First-principles data

non-crystalline GeSe2, one CO2 molecule by r2SCAN on r2SCAN+rVV10 geometries (remark: not checked against measurements; a learned potential made the glass; in some cells counted from a lower form of the glass, or the top is approximate, as no saddle converged) → median Ea for permeation (highest transition state on the easiest route through the glass vs. the free gas, n = 5 cells) 0.74 eV, median diffusion barrier over 5 cells (highest point on the lowest-barrier path through the glass, relative to the lowest-energy site) 0.88 eV